DFT results

Hf1 Sc1 Y2 Zn12 (P-6m2, #187); r2SCAN; DOS within ~0.4 eV of E<sub>F</sub>: 0.411 states/eV per atom
Mo2 Se8 Ti1 W1 (P3m1, #156); PBEsol+SOC; DOS within ~0.4 eV of E<sub>F</sub>: 0.201 states/eV per atom
Cr6 V7 (R-3m, #166); PBEsol; DOS within ~0.4 eV of E<sub>F</sub>: 1.021 states/eV per atom
Sn3 Ta5 (I4/mcm, #140); SG4 (remark: doubtful: the average over energy may be far from the value at the Fermi level itself, and can even change the other way); DOS within ~0.4 eV of E<sub>F</sub>: 0.573 states/eV per atom
Fe2 Ga1 Pd8 (C2/m, #12); BEEF-vdW; DOS within ~0.4 eV of E<sub>F</sub>: 0.729 states/eV per atom; spin polarization near E<sub>F</sub>: -47.60 %; maximum local spin moment: 3.148 Bohr magnetons
Mg2 S5 Se2 Sn5 (R3m, #160), biaxial ε<sub>∥</sub> = -0.8%, (10-10) plane; HSE06; DOS within ~0.4 eV of E<sub>F</sub>: 0.037 states/eV per atom
Cu4 In3 Ni4 Pd1 (P3m1, #156), at 3 gigapascals; BLYP; DOS within ~0.4 eV of E<sub>F</sub>: 0.502 states/eV per atom
Ba1 O6 Ta4 (P4/mmm, #123); r2SCAN; DOS within ~0.4 eV of E<sub>F</sub>: 0.182 states/eV per atom; G<sub>H</sub>: 135.3 GPa; aggregate Young's modulus Y (VRH): 336.9 GPa; elastic stiffness c11: 494.8 GPa; elastic stiffness c12: 107.5 GPa; elastic stiffness c13: 115.6 GPa
La8 O1 Pd2 S3 Se2 (C2/m, #12), at 3 gigapascals; optB88-vdW; DOS within ~0.4 eV of E<sub>F</sub>: 0.613 states/eV per atom
TaNbC2 (C2/m), R-3m order; PBEsol; DOS within ~0.4 eV of E<sub>F</sub>: 0.329 states/eV per atom; ΔE vs. Cm order: 0.064 meV per atom
Mo15 W1 (Pm-3m, #221); optB86b-vdW; DOS within ~0.4 eV of E<sub>F</sub>: 0.661 states/eV per atom
C4 Ge3 Si5 Sn2 (R3m, #160), at 0.5 gigapascals; r2SCAN+rVV10; DOS within ~0.4 eV of E<sub>F</sub>: 0.172 states/eV per atom
SrLa3Mg4 (I4/mmm); v2-sregTM; DOS within ~0.4 eV of E<sub>F</sub>: 1.063 states/eV per atom
Cu4 Ge2 Ni5 Sb1 (P3m1, #156); OFR2; DOS within ~0.4 eV of E<sub>F</sub>: 0.498 states/eV per atom
Zr2Ti2Fe2As3 (Imm2); PBEsol; DOS within ~0.4 eV of E<sub>F</sub>: 0.803 states/eV per atom; spin polarization near E<sub>F</sub>: -20.90 %; maximum local spin moment: 1.254 Bohr magnetons; ΔE vs. Amm2 order: 16.08 meV per atom
Al1 Ga1 In2 Zr4 (Cmmm, #65), biaxial ε<sub>∥</sub> = -1%, (001) plane; r2SCAN+D3(BJ) (remark: doubtful: the average over energy may be far from the value at the Fermi level itself, and can even change the other way); DOS within ~0.4 eV of E<sub>F</sub>: 0.594 states/eV per atom